Calculated properties

Task: estimate the r2SCAN+rVV10 result for single-layer AgAlP2Se6 with the CuInP2S6 structure (without the polar distortion, at its own equilibrium lattice) (remark: not checked against measurements; it has no polar well).
Answer: ΔE relative to the polar state 0.0 meV per 10-atom cell

Task: estimate the r²SCAN result for single-layer CuInP2Se6 with the CuInP2S6 structure (unpolarized state clamped to the polar lattice, -2% equibiaxial strain) (remark: not checked against measurements).
Answer: ΔE relative to the polar state 99.28 meV per 10-atom cell

Q: What does LDA give for single-layer CuBiP2S6 with the CuInP2S6 structure (in a form with the mobile ion in the middle plane, moved towards the other metal, on the polar form's lattice) (remark: not checked against measurements)?
A: The ΔE relative to the polar state is 152.95 meV per 10-atom cell.

Q: What does LDA give for single-layer AgScP2S6 with the CuInP2S6 structure (without the polar distortion, at its own equilibrium lattice) (remark: not checked against measurements; it has no polar well)?
A: The ΔE relative to the polar state is 0.0 meV per 10-atom cell.